monoclinic HfN4Sc2Ti in P2/m by r2SCAN => average QTAIM charge of Sc 1.79 e, average QTAIM charge of Hf 2.21 e, average QTAIM charge of Ti 1.86 e, average QTAIM charge of N -1.91 e